B2GP-PLYP-D3(BJ)//ωB97X-D3(BJ) gives the gas-phase dissociative ionization e⁻ + PtCl(CO)2 → Pt(CO)2⁺ + Cl + 2 e⁻ (remark: not checked against measurements) a thermochemical threshold energy at 0 K of 11.10 eV.

r2SCAN-D4//ωB97X-D3(BJ) predicts that the gas-phase dissociative ionization e⁻ + Et2O → CH3CHOCH2CH3⁺ + H + 2 e⁻ (parent molecule: diethyl ether) has a thermochemical threshold energy at 0 K of 10.00 eV.

B2GP-PLYP-D3(BJ)//ωB97X-D3(BJ) predicts that the gas-phase ion-pair formation e⁻ + Ir(Me-amd) → Ir⁻ + Me-amd⁺ (rearranged) + e⁻ (Me-amd: N,N'-dimethylacetamidinato) (remark: not checked against measurements) has a thermochemical threshold energy at 0 K of 9.88 eV.

ωB97M-V//ωB97X-D3(BJ) predicts that the electron-induced dipolar dissociation of gaseous VO2Br into O⁻ and VOBr⁺ (remark: not checked against measurements; unsure, as CCSD(T) disagrees) has a thermochemical threshold energy at 0 K of 12.28 eV.

PBE0-D3(BJ)//ωB97X-D3(BJ) gives the gas-phase dissociative ionization e⁻ + Co(CO)2(NO)(NCMe) → Co(CO)(NO)(NCMe) + CO⁺ + 2 e⁻ (NCMe: acetonitrile) (remark: not checked against measurements) a thermochemical threshold energy at 0 K of 15.25 eV.

r2SCAN-D4//ωB97X-D3(BJ) gives the gas-phase dissociative ionization e⁻ + GaMe2(NCO) → GaMe2 + NCO⁺ + 2 e⁻ (remark: not checked against measurements) a thermochemical threshold energy at 0 K of 16.28 eV.

PBE0-D3(BJ)//ωB97X-D3(BJ) gives the gas-phase dissociative electron attachment e⁻ + SbOBr3 → SbBr3 + O⁻ (remark: not checked against measurements) a thermochemical threshold energy at 0 K of 0.89 eV.

CCSD(T)//ωB97X-D3(BJ) predicts that the gas-phase dissociative ionization e⁻ + AlH(iBu) → Al(iBu)⁺ + H + 2 e⁻ (remark: not checked against measurements) has a thermochemical threshold energy at 0 K of 9.31 eV.

r2SCAN-D4//ωB97X-D3(BJ) predicts that the gas-phase dissociative ionization e⁻ + InMe2(NH2) → InMe2 + NH2⁺ + 2 e⁻ (remark: not checked against measurements) has a thermochemical threshold energy at 0 K of 14.13 eV.

CCSD(T)//ωB97X-D3(BJ) gives dissociative electron attachment to gas-phase Nb(NH2)4 forming NH2⁻ and Nb(NH2)3 (remark: not checked against measurements) a thermochemical threshold energy at 0 K of 3.25 eV.

ωB97M-V//ωB97X-D3(BJ) predicts that the gas-phase dissociative ionization e⁻ + HfCpH3 → HfH3⁺ + Cp + 2 e⁻ (remark: not checked against measurements) has a thermochemical threshold energy at 0 K of 12.30 eV.

B2GP-PLYP-D3(BJ)//ωB97X-D3(BJ) predicts that the electron-attachment-induced fragmentation of vapor-phase GeH3 into GeH2⁻ and neutral H (remark: not checked against measurements) has a thermochemical threshold energy at 0 K of 1.38 eV.